Calculated properties

compound  space group  system  method  remark  result
Zr2HfCN2  #44  under +5.4% shear between [010] and [100]  revPBE  -  density of states within about 0.2 eV of the Fermi energy 0.278 states/eV per atom
RhFeSc  #74  -  PBE  -  theoretical energy gap 0.0 eV
InAuO2  #194  -  PBEsol  doubtful  density of states within about 0.2 eV of the Fermi energy 0.064 states/eV per atom
ReMo3S8  #187  -  PBE+D3(BJ)  -  formation energy from the elements -0.9 eV/atom